{"compound": "fluorine-passivated Si(100)-2×1 surface with a single F on every dimer atom", "system": "surface Si atom (bonded to 3 Si, and to Si of the adsorbate; 1.5 Å below the adsorbate-free surface's top heavy atom) beside reacted Si2H6 (split into H4Si (with no bond to the surface) and FH2Si (with F from the slab, on Si)), at a coverage of 0.85/nm²", "method": "PBEsol ΔSCF on r2SCAN+rVV10 geometries", "remark": "its lab check passed, but had no case like this; other products may be lower", "Si 2p3/2 BE (vs. E_vac of the adsorbate-free surface, one-point calibration to experiment) [eV]": 105.56, "ΔBE(Si 2p3/2) vs. the substrate peak [eV]": -0.07}
{"compound": "Al–N oxidation by H2O2(aq) in AlN modeled as the AlCl2(H2O)-NH2 cluster", "system": "3 more waters included explicitly, 1 mol dm⁻³ etchant, oxidation proceeds stepwise", "method": "ωB97M-V/C-PCM//B3LYP-D4", "remark": "this method missed its lab check; includes the metal's uptake of water; the metal may hold too few waters", "ΔG(separated reactants → reactant complex) at 25 °C [kJ/mol]": -17.1, "G(TS1) − G(separated reactants) for Al–O bond formation with H transfer at 25 °C [kJ/mol]": 42.9, "ΔG(INT) relative to isolated reactants (bond unbroken, new metal-bound group other than H₂O, T = 25 °C) [kJ/mol]": -10.7, "free energy of the product complex with respect to the isolated reactants at 25 °C [kJ/mol]": -109.9}
{"compound": "a shorted capacitor of polar (Pca21) Hf0.5Zr0.5O2 (001) between O-ended RuO2(100) electrodes", "system": "8 cation planes thick, ordered alloy, rutile RuO2 strained to fit the film, abrupt single-domain model, polarization counted from cubic fluorite, with 1 O added for each outermost cation at its top interface", "method": "PBEsol on r2SCAN+rVV10 geometries", "remark": "not checked against measurements; carriers spilled into the film in r2SCAN+rVV10, so barriers and fields reflect a pinned band edge, not the interface; sensitive to spin", "polarisation-induced change in mean electron barrier Δφn (both interfaces, up state minus down state) [eV]": 1.29}
{"compound": "gaseous GeCl2(NMe3)", "system": "name: dichloro(trimethylamine)germanium", "method": "binary-encounter-Bethe (BEB) theory on Hartree-Fock orbitals with an ωB97M-V threshold", "remark": "this method missed its lab check", "maximum total ionisation cross section by electron impact [Å²]": 19.8}
{"compound": "NO adsorbed on θ-CuAl2(101) (Al/Cu-terminated)", "method": "optB88-vdW//rev-vdW-DF2", "remark": "the same calculation in rev-vdW-DF2 missed its lab check on binding energies", "Gibbs adsorption energy within the harmonic approximation at 200 °C and 10 Pa [eV]": -1.99, "Gibbs adsorption energy within the harmonic approximation at 300 °C and 10 Pa [eV]": -1.73, "Gibbs adsorption energy within the harmonic approximation at 400 °C and 10 Pa [eV]": -1.47}
{"compound": "free monolayer of h-BN", "system": "one impact of a neutral 25 eV Ar atom, incident along the normal, on a line that passes 0.71 Å from B at the top and 0.73 Å from N at the top, slab at 0 K, depths below the host's highest atom, negative above it", "method": "r2SCAN molecular dynamics", "remark": "one trajectory, not a mean", "kinetic energy carried by the projectile 1.2 fs into the trajectory [eV]": 25.03, "kinetic energy carried by the projectile 7.1 fs into the trajectory [eV]": 24.83, "kinetic energy carried by the projectile 13 fs into the trajectory [eV]": 23.06, "kinetic energy carried by the projectile 20.4 fs into the trajectory [eV]": 13.52, "kinetic energy carried by the projectile 24.6 fs into the trajectory [eV]": 6.35, "kinetic energy carried by the projectile 42.6 fs into the trajectory [eV]": 0.12}
{"compound": "MoF6 adsorbed on amorphous HfO2 with 6.7 F per nm²", "system": "associative (non-dissociative) adsorption at 0.84 nm⁻²", "method": "r2SCAN+rVV10", "remark": "not checked against measurements; one small patch, and a learned potential made the glass; the surface is metastable, as it has a lower form; a bond of the surface opens", "adsorption energy (negative if bound) [eV]": -1.72}
{"compound": "amorphous SiO2 with 4.1 OH per nm²", "system": "reaction O-H* + O-SiH2Me* → (O)2SiHMe* + H2 (later ligand exchange; following O-H* + SiH3Me → O-SiH2Me* + H2; the grafted Si is bonded to one O of the surface), 1.45 nm² cell", "method": "transition-state theory on HSE06-D3(BJ)//r2SCAN+rVV10", "remark": "r2SCAN+rVV10 missed its lab check on barriers; one patch of a glass that a learned potential made", "log10[k(100 °C)/s⁻¹]": -5.4, "log10[k(200 °C)/s⁻¹]": -1.8, "log10[k(300 °C)/s⁻¹]": 0.5, "log10[k(400 °C)/s⁻¹]": 2.2}
{"compound": "ordered In0.75Al0.25As", "space_group": "#215", "system": "Au_In, chemically ordered alloy", "method": "r2SCAN+rVV10", "Q_Bader(Au), q = 0 [e]": -0.20, "Q_Bader(Au), q = -1 [e]": -0.23, "Q_Bader(Au), q = -2 [e]": -0.29}
{"compound": "the transition state of the gas-phase protolysis Si(CH3)4 + CH3C(O)OH → Si(CH3)3(OC(CH3)(O)) + CH4", "system": "singlet path", "method": "ωB97X-D3(BJ)", "length of the forming H–C bond [Å]": 1.32, "Mayer bond order of the incipient H···C bond": 0.49}
{"compound": "aluminum nitride", "system": "Ge_Al-N_i, charge +1, spin 1/2, about Cs symmetry, nucleus: Ge with 4 N at 1.83 to 1.86 Å, part of the defect, 1.83 Å from the atom with the most spin", "method": "DD-PBE0 on HSE06 geometries", "remark": "the isotropic part lacks core polarization", "a_iso(⁷³Ge) [MHz]": 12.8, "⁷³Ge dipolar hyperfine constant T (A∥ = a_iso + 2T) [MHz]": 0.48}
{"compound": "aqueous equilibrium [La(H2O)9]³⁺ + Br⁻ ⇌ [LaBr(H2O)7]²⁺ + 2 H2O", "method": "ωB97M-V/C-PCM//B3LYP-D4 with no outer waters", "remark": "the same calculation in ωB97M-V/SMD missed its lab check", "log K for binding at 25 °C": -0.4}